Simulation summary

DFT-r2SCAN predicts that Sr substituting for Ca (8-fold site) in Ca4IrO6 (R-3c) (1 in 16) has a ΔE$_{sub}$ of 0.16 eV. SevenNet-l3i5+D3(BJ) (machine-learned potential) predicts that Hg$_{3}$Cd$_{5}$O$_{8}$ (P1) has a mixing energy relative to HgO and CdO in the Pnma structure of 9.048 meV/atom. DFT-r2SCAN gives a (11$\bar{2}$0) slab of Sc$_{4}$C$_{2}$SSe (P$\bar{6}$m2) (3.4 Å slab) a calculated bandgap energy of 1.69 eV. PET-OMat-S (machine-learned potential) gives RuFeSrO$_{6}$ (P312) a mean atomic volume of 14.0 Å³ per atom. HISS predicts that a (0 0 1) slab of strontium molybdate(VI) (P2$_{1}$/c) (10.5 Å slab) has a calculated bandgap energy of 6.39 eV. DFT-PBEsol predicts that Li2NbO3 (C2/m) has an effective mass of electrons of 1.60 m_0. When undoped BaTiO3 (tetragonal, P4mm) is measured, the band gap is 3.3 eV. DFT-HSE06 gives barium-site rubidium (Rb$_{Ba}$) (site 2 of 2) in barium titanium oxide (C222$_{1}$) (on 1 of 6 sublattice sites) (remark: doubtful) a calculated width of the largest electronic gap close to E$_{F}$ of 1.923 eV. DFT-PBEsol gives a (1 0 0) slab of AlPt$_{2}$Mg (I4/mmm) (10.2 Å slab) a work function φ of 4.50 eV. DFT-r2SCAN predicts that RuIr$_{3}$ (Fmmm) has a lattice parameter a of 5.420 angstrom, a lattice parameter b of 5.424 angstrom, a c-axis lattice parameter of 7.672 angstrom, a theoretical density of 19.96 g/cm^3, an average nearest-neighbor distance ⟨d$_{NN}$⟩ of 2.710 angstrom and a mean Ru–neighbor distance (12 nearest neighbors) of 2.712 angstrom. DFT-r2SCAN predicts that Sn substituting for Au in Au3Cu (Pm-3m) (1 in 24) has a ΔE$_{sub}$ of 0.21 eV. DFT-PBEsol gives W$_{5}$Ta$_{4}$Ti (P4/mmm) an E$_{f}$ of -0.06 eV per atom. MACE-MPA-0 (machine-learned potential) gives TiCoAl4 (Amm2) (remark: without LO-TO splitting) a maximum zone-center phonon frequency (no LO-TO splitting) of 368 1/cm. DFT (LDA) predicts that a (0 0 1) slab of AgV$_{4}$Te$_{8}$ (F$\bar{4}$3m) (16.3 Å slab) (remark: doubtful: it includes the strain energy of another functional's geometry) has a γ$_{surf}$ of 0.52 J/m². DFT-r2SCAN gives a (1 1 0) slab of Ni$_{2}$RuY$_{3}$ (P4/mmm) (9.4 Å slab) an electronic density of states near the Fermi level (within about 0.2 eV) of 0.645 states/eV per atom. DFT-r2SCAN gives oxygen-site selenium (Se$_{O}$) in cubic perovskite strontium titanium oxide (on 1 of 24 sublattice sites) (remark: doubtful: the cell's symmetry or starting geometry may have kept it from a lower structure) a ΔE$_{sub}$ of 6.45 eV. DFT-r2SCAN predicts that Al$_{3}$CuCo (R3m) has an electronic density of states near the Fermi level (within about 0.4 eV) of 0.437 states/eV per atom, a spin polarisation near the Fermi level of -27.21 % and a maximum spin magnetic moment on a single atom of 1.716 μ_B. DFT-PBEsol gives yttrium-site tantalum (Ta$_{Y}$) in yttrium vanadate (I4$_{1}$/amd) (on 1 of 6 sublattice sites) (remark: doubtful) a net magnetic moment of the simulation cell (spin only) of 1.185 μ_B and a maximum spin magnetic moment on a single atom of 0.269 μ_B. DFT-HSE06 predicts that a neutral phosphorus-site vacancy (V$_{P}$) (site 3 of 5) in GaIn$_{7}$P$_{5}$As$_{3}$ (P3m1) (48-atom supercell, elemental reference states) (remark: doubtful: it includes the strain energy of another functional's geometry) has an E$_{form}$ of 3.00 eV. DFT-r2SCAN predicts that the (10-10) surface of MgCd3Zn2S6 (P31m) (12.0 Å film) has a calculated bandgap energy of 2.58 eV. DFT-r2SCAN gives Ba2CaRuO6 (Fm-3m) (remark: not the ground state) a calculated bandgap energy of 0.00 eV. DFT-HSE06 predicts that antimony-site bismuth (Bi$_{Sb}$) (4-fold site) in Ni$_{4}$La$_{2}$GeSb$_{3}$ (P$\bar{4}$m2) (on 1 of 12 sublattice sites) has an electronic density of states near the Fermi level (within about 0.4 eV) of 0.393 states/eV per atom. DFT-HSE06 gives a sheet of SnGeSe3 (P-31m) (1 layer) an electronic density of states near the Fermi level (within about 0.2 eV) of 0.493 states/eV per atom. PET-OMat-S (machine-learned potential) predicts that Sn$_{2}$Ca (R$\bar{3}$m) has a bulk elastic modulus of 33 GPa. r²SCAN+rVV10 predicts that CuCo$_{2}$Ti$_{2}$ (P4/mbm) has a mean atomic volume of 12.8 Å³ per atom.